Computed values

silica (space group No. 180); non-SCC DFTB (tight binding); ΔE relative to P41212: 1.74 meV per atom
Sr2AuBiO6 (space group C2/m); PBEsol+D3(BJ); average electron effective mass: 0.64 m_e